With RPA@r²SCAN, we obtain for cubic Ta2MoMn in Fm-3m, #225 a formation energy per atom of -0.2 eV/atom. Calculations on Na2ScMnO4 in P2/m with DFT-PBEsol yield a formation energy per atom of -2.3 eV/atom. With DFT (LDA), we obtain for orthorhombic NiPt2Cu3 in Pmmm, #47 a formation energy per atom of -0.1 eV/atom. Calculations on hexagonal Cr4MoN3 in P63/mmc, #194 with DFT-PBEsol (remark: not the ground state; doubtful) yield a formation energy per atom of -0.4 eV/atom. Calculations on rhombohedral Hg7S3Te4 in R3m, #160 with BEEF-vdW (remark: doubtful: it includes the strain energy of another functional's geometry) yield a formation energy per atom of 0.0 eV/atom. Calculations on Mo5Ag2 in C2/m with PET-OMat-S (machine-learned potential) yield a formation energy per atom of 0.5 eV/atom. With DFT (r2SCAN), we obtain for triclinic RbCrSnSe4 in P1, #1 (P1 order with 56% unlike pairs) a formation energy per atom of -0.9 eV/atom. Calculations on monoclinic Ti7MnB8 in Cm, #8 with PET-OMat-S (machine-learned potential) yield a formation energy per atom of -0.8 eV/atom. Calculations on C12H18Cd2Cl4N6Se2 in P-1 with PET-OMAD-S+D3(BJ) (machine-learned potential) yield a formation energy per atom of -0.2 eV/atom. With DFT-PBEsol, we obtain for trigonal GaAl2P3 in P3m1, #156 a formation energy per atom of -0.5 eV/atom. Calculations on monoclinic Cu2ZrS3 in Cc, #9 with PET-OMAD-S (machine-learned potential) yield a formation energy per atom of -0.8 eV/atom. With DFT (r2SCAN), we obtain for orthorhombic ordered Sc1.5In0.5BN3 in Amm2, #38 a formation energy per atom of -0.7 eV/atom. Calculations on cubic ordered Ba0.5Ca0.5Ta0.5Nb0.5O3 in F-43m, #216 with MACE-MPA-0 (machine-learned potential) yield a formation energy per atom of -2.9 eV/atom. With DFT-PBEsol, we obtain for tetragonal AgCuIn2Se4 in I-42m, #121 a formation energy per atom of -0.4 eV/atom. Calculations on monoclinic Ir3Co4Ru in Cm, #8 with DFT-PBEsol yield a formation energy per atom of 0.1 eV/atom. With hybrid DFT (HSE06), we obtain for Ca3YTe4 in Cmmm a formation energy per atom of -1.7 eV/atom.